Computed values

a free-standing (110) slab of monoclinic (P21/c) HfO2 with 8 cation layers (pristine surfaces, ε_biaxial = +3%) was studied in LDA on r2SCAN+rVV10 geometries (remark: not checked against measurements), where its surface energy (mean of both faces, relative to the equally strained crystal) equals 1.62 J m⁻², its energy relative to the unstrained bulk monoclinic (P21/c) phase equals 609.2 meV per cation, its excess energy of the equally strained parent bulk over the zero-strain bulk monoclinic polymorph (P21/c) equals 102.1 meV per cation and its magnitude of the vacuum-level step across the film equals 0.00 eV.